At the HSE06 on r2SCAN+rVV10 geometries level, monoclinic P21/c Hf₀.₅Zr₀.₅O₂ with 12.5% cation-site La doping and 3.12% of O sites vacant for charge compensation (clamped to the polar phase's (111) plane at +2% biaxial strain, in its own lowest orientation, one quasi-random Hf14Zr14La4O62 cell) (remark: not checked against measurements; the polar phase is strongly distorted) shows an energy relative to the polar orthorhombic Pca2_1 film of 16.0 meV per formula unit.

At the harmonic transition-state theory on optB88-vdW//rev-vdW-DF2 level, H₂* → 2 H* on Si-terminated WSi₂(112) (tetragonal phase) at 12.1 O nm⁻² precoverage (1.24 nm² cell) (remark: the same calculation in rev-vdW-DF2 missed its lab check on clean surfaces' barriers; the surface itself rearranges; the barrier may be too high, as the path starts above the reactants' lowest state; the layer rearranges into a higher form than its reference, and a lower one may exist; may include a further rebuilding of the surface) shows a log10 of the forward rate constant in s⁻¹ at 200 °C of 0.6, a log10 of the forward rate constant in s⁻¹ at 300 °C of 2.3 and a log10 of the forward rate constant in s⁻¹ at 400 °C of 3.4.

According to transition-state theory with Eckart tunneling on CCSD(T)//ωB97X-D3(BJ), the gas-phase ligand exchange PtCl2(CO)2 + SiF4 → PtClF(CO)2 + SiClF3 (remark: not checked against measurements; its basis overbinds saddles with such heavy atoms, so the barrier is probably too low) has a log10 of the high-pressure-limit rate constant (cm³ molecule⁻¹ s⁻¹) at 100 °C of -35.6, a log10 of the high-pressure-limit rate constant (cm³ molecule⁻¹ s⁻¹) at 200 °C of -31.2, a log10 of the high-pressure-limit rate constant (cm³ molecule⁻¹ s⁻¹) at 300 °C of -28.3 and a log10 of the high-pressure-limit rate constant (cm³ molecule⁻¹ s⁻¹) at 400 °C of -26.3.

At the PBEsol + Kubo-Greenwood level, the amorphous phase of Ru₇₂W₁₈C₁₀ (melt-quenched, atoms at rest) (remark: the same calculation in r2SCAN missed its lab check on glasses; one sample is partly crystalline; a learned potential made the glass) shows a residual dc resistivity of 108 μΩ·cm.

At the PBEsol on r2SCAN geometries level, Sc diffusing by the vacancy mechanism in W₂C (P-31m, trigonal) (on W's site, paired with a vacancy of W) (remark: not checked against measurements) shows an impurity–vacancy binding energy (positive if attractive) of 0.06 eV.

According to ωB97M-V//r2SCAN+rVV10, clean InAs(110) with adsorbed HBr (coverage 0.64 per nm², reacted: split into Br (on In) and H (on As), 1 Br-H bond opened) (remark: the same calculation in r2SCAN+rVV10 missed its lab check; other products may be lower) has an adsorption energy of the reacted state relative to the gas-phase molecule (negative if exothermic) of -1.28 eV.

According to r2SCAN + transition-state theory with a kT/h prefactor, oxygen vacancy near the HfSiO₄/Si(001) interface (0.4 Å into the amorphous HfSiO4 from interface 1, the upper (001) face of Si against HfSiO4, total charge +2, reaction: H in the O vacancy + H on a nearby anion → the vacancy + H2) (remark: one path at one site in one model; not checked against measurements) has a log10 kr (s⁻¹, ZPE-corrected, T = 125 °C) of 4.6 and a log10 kr (s⁻¹, ZPE-corrected, T = 400 °C) of 8.2.

At the RPBE//rev-vdW-DF2 level, the reaction Mo((CH3)3CN)(N(CH3)2)* → Mo(N(CH3)2)* + (CH3)3CN* on Mo/Si-terminated tetragonal MoSi2(110) (remark: this method puts whole depositions too far uphill) shows a reaction energy for separately adsorbed reactants and products of 0.16 eV.